Simulation summary

* wurtzite aluminum nitride, Ru(Al), charge -1, spin 1, about C3v symmetry, nucleus: N with 4 Al at 1.86 to 1.89 Å, 4.8 Å from the atom with the most spin, mean of 6 alike: DD-PBE0 on HSE06 geometries (remark: the ground state is unsure) a_iso(¹⁴N) 1.18 MHz, ¹⁴N anisotropic hyperfine constant b (A∥ = a + 2b) 0.20 MHz, ¹⁴N nuclear quadrupole coupling constant -0.42 MHz, Voronoi spin population of the atom 0.006 electrons